Computed values

low-density amorphous InGaZnO₄ (5.53 g/cm³), O atom (bonded to 2 In and 2 Ga at 1.90 to 2.39 Å), undefected host, quenched structure no. 8 | HSE06 on r²SCAN geometries (remark: such values missed their lab check; a learned potential made the glass) | quadrupole coupling C_Q of ¹⁷O 1.66 MHz